| compound | symmetry | functional | sizes of spin moments (with spin-orbit coupling, Ni) [μB] | sizes of spin moments (with spin-orbit coupling, Rh) [μB] | sizes of spin moments (with spin-orbit coupling, Pt) [μB] | net spin moment (with spin-orbit coupling) [μB per formula unit] |
|---|---|---|---|---|---|---|
| NiRh₆Pt₅ | Immm | r2SCAN meta-GGA | 1.10 | 0.39 | 0.21 | 4.29 |